Computed values

Task: estimate the DFT (PBEsol) result for trigonal ordered Ga₀.₅Al₀.₅As [P3m1, trigonal] (remark: without LO-TO splitting).
Answer: highest zone-center phonon 354 cm⁻¹